{"compound": "CaPd8Zn4", "space_group": "I4/mmm", "method": "r²SCAN", "electronic density of states at the Fermi level N(EF) [per eV per atom]": 0.31}